Calculated properties

Calculations on the (001) surface of orthorhombic SrMg2Rh intermetallic (Cmcm) (d_slab = 12.0 Å) with SOGGA yield a density of states within about 0.2 eV of the Fermi level of 0.448 states/eV per atom.
Calculations on a (001) thin film of Ru2Co3 intermetallic (~13 Å slab cut parallel to {110} of the cubic parent structure, with Ir occupying the outermost Ru sites) with v2-sregTM yield a density of states within about 0.2 eV of the Fermi level of 1.322 states/eV per atom, a spin polarisation near the Fermi level of -30.03 % and a largest spin moment on one atom of 1.766 μB.
Calculations on the (001) surface of orthorhombic BaZnSn2 intermetallic (Cmcm) (d_slab = 9.5 Å) with r2SCAN+SOC yield a density of states within about 0.2 eV of the Fermi level of 0.431 states/eV per atom.
With vdW-DF2, we obtain for tetragonal MnPd2Ga intermetallic (I4/mmm) a density of states within about 0.2 eV of the Fermi level of 0.435 states/eV per atom, a mean Fermi velocity of 4.303 10⁵ m/s, a spin polarisation near the Fermi level of -24.76 % and a largest spin moment on one atom of 3.614 μB.
Calculations on the (11-20) surface of trigonal Ni3Cu2Ga intermetallic (P-3m1) (d_slab = 7.9 Å) with HSE12s yield a density of states within about 0.2 eV of the Fermi level of 0.249 states/eV per atom.
Calculations on tetragonal yttrium rhodium aluminum germanide Y2RhAl4Ge2 (I4/mmm) with DFT-LDA yield a density of states within about 0.2 eV of the Fermi level of 0.286 states/eV per atom.
With r2SCAN+SOC, we obtain for the (11-20) surface of rhombohedral tantalum tungsten carbide Ta3WC3 (R3m) (d_slab = 4.6 Å) a density of states within about 0.2 eV of the Fermi level of 0.437 states/eV per atom.
Calculations on the (110) surface of tetragonal V4CrIr5 intermetallic (P4/mmm) (d_slab = 7.6 Å) with DFT (PBEsol) yield a density of states within about 0.2 eV of the Fermi level of 1.260 states/eV per atom.
With HSE12s, we obtain for the (100) surface of monoclinic Y2Rh2Zn intermetallic (C2/c) (d_slab = 9.5 Å) a density of states within about 0.2 eV of the Fermi level of 0.496 states/eV per atom.
Calculations on the (010) surface of ScAlGe (Cmcm) (19.6 Å film) with r2SCAN+rVV10 yield a density of states within about 0.2 eV of the Fermi level of 0.309 states/eV per atom.
Calculations on the (100) surface of tetragonal MoCoNi2 intermetallic (I4/mmm) (d_slab = 8.7 Å) with mBEEF yield a density of states within about 0.2 eV of the Fermi level of 1.108 states/eV per atom.
Calculations on the (0001) surface of trigonal indium telluride In2Te (P-3m1) (d_slab = 11.0 Å) with r2SCAN meta-GGA yield a density of states within about 0.2 eV of the Fermi level of 0.387 states/eV per atom.
With BLYP, we obtain for the (001) surface of AuAg3 (Cmcm) (4.7 Å film) a density of states within about 0.2 eV of the Fermi level of 0.282 states/eV per atom.
With r2SCAN meta-GGA, we obtain for the (110) surface of tetragonal Sc3HfCu2 intermetallic (P4mm) (d_slab = 6.7 Å) a density of states within about 0.2 eV of the Fermi level of 1.125 states/eV per atom, a spin polarisation near the Fermi level of -4.02 % and a largest spin moment on one atom of 0.200 μB.
With r2SCAN meta-GGA, we obtain for the (11-20) surface of CaYS2 (P63/mmc) (7.7 Å film) a density of states within about 0.2 eV of the Fermi level of 0.643 states/eV per atom.
With HSE06 hybrid DFT, we obtain for the (10-10) surface of hexagonal Y3CoAl3Sn2 intermetallic (P-62m) (d_slab = 18.6 Å) a density of states within about 0.2 eV of the Fermi level of 0.289 states/eV per atom.
Calculations on the (11-20) surface of rhombohedral Co3Al4 intermetallic (R3m) (d_slab = 6.8 Å) with HISS yield a density of states within about 0.2 eV of the Fermi level of 0.209 states/eV per atom, a spin polarisation near the Fermi level of 1.55 % and a largest spin moment on one atom of 2.007 μB.
Calculations on the (110) surface of VPtGa (I4mm) (3.9 Å film) with DFT (PBEsol) yield a density of states within about 0.2 eV of the Fermi level of 1.021 states/eV per atom.
With DFT (PBEsol), we obtain for the (100) surface of tetragonal strontium gold zinc silicide SrAuZnSi2 (I-4m2) (d_slab = 8.5 Å) a density of states within about 0.2 eV of the Fermi level of 0.358 states/eV per atom.
Calculations on the (101) surface of tetragonal La4YGa5 intermetallic (P4/mmm) (d_slab = 10.8 Å) with DFT-LDA yield a density of states within about 0.2 eV of the Fermi level of 0.828 states/eV per atom.
With r2SCAN+rVV10, we obtain for 2H-NbTe2 (P63/mmc) a density of states within about 0.2 eV of the Fermi level of 0.890 states/eV per atom.
Calculations on the (010) surface of Y6AsSb5 (C2/m) (19.3 Å film) with HSE06 hybrid DFT yield a density of states within about 0.2 eV of the Fermi level of 0.144 states/eV per atom.
Calculations on the (11-20) surface of TaNbW4 (P-3m1) (4.5 Å film) with DFT (PBEsol) yield a density of states within about 0.2 eV of the Fermi level of 1.109 states/eV per atom.
With HISS, we obtain for the (0001) surface of trigonal Ir2In3 intermetallic (P-3m1) (d_slab = 22.0 Å) a density of states within about 0.2 eV of the Fermi level of 0.429 states/eV per atom.
With vdW-DF-cx, we obtain for a 2D slab of trigonal iridium nickel selenide IrNi3Se8 (P-3m1) (layer count 3) a density of states within about 0.2 eV of the Fermi level of 0.420 states/eV per atom.
With HISS+SOC, we obtain for the (110) surface of monoclinic lanthanum nickel silicide La2Ni3Si2 (C2/m) (d_slab = 10.4 Å) a density of states within about 0.2 eV of the Fermi level of 0.403 states/eV per atom.
Calculations on the (10-10) surface of YZr2N3 (P-3m1) (14.2 Å film) with r2SCAN meta-GGA yield a density of states within about 0.2 eV of the Fermi level of 0.339 states/eV per atom.
Calculations on tetragonal ScRhPtIn intermetallic (I-4m2) with HSE06 hybrid DFT yield a density of states within about 0.2 eV of the Fermi level of 0.223 states/eV per atom and a mean Fermi velocity of 9.082 10⁵ m/s.
Calculations on a (110) thin film of V5Cr3 intermetallic (about 8 Å thick, with iron in place of the outermost chromium) with DFT-LDA yield a density of states within about 0.2 eV of the Fermi level of 1.033 states/eV per atom.
Calculations on orthorhombic Sr3MgIn intermetallic (Cmcm) with DFT-LDA yield a density of states within about 0.2 eV of the Fermi level of 0.737 states/eV per atom.
Calculations on orthorhombic TiPdAu2 intermetallic (Pmmn) with DFT-LDA yield a density of states within about 0.2 eV of the Fermi level of 0.645 states/eV per atom.
With r2SCAN meta-GGA, we obtain for the (100) surface of Pd3Ag4 (Immm) (5.6 Å film) (remark: doubtful) a density of states within about 0.2 eV of the Fermi level of 0.485 states/eV per atom.